* GaSb-I, V_Sb, defect charge of +1: r2SCAN (remark: a lower structure may have been missed; this charge state may not be the stable one) distance from the vacant site to Ga (the 2 nearest Ga) 2.09 Å, distance from the vacant site to Ga (the 3rd to 4th nearest Ga) 3.11 Å